{"formula": "4H-SiC", "sg": "P63mc", "case": "Pt on Si's site, 4H polytype, charge 0, spin 1, on the hexagonal site of Si, about Cs symmetry, nucleus: Si with 4 C at 1.85 to 1.89 Å, 3.13 Å from the atom with the most spin, mean of 2 alike", "xc": "DD-PBE0 on HSE06 geometries", "remark": "the ground state is unsure; the isotropic part lacks core polarization", "isotropic ²⁹Si hyperfine coupling a [MHz]": -9.46, "axial ²⁹Si hyperfine coupling b (A∥ = a + 2b) [MHz]": -0.70}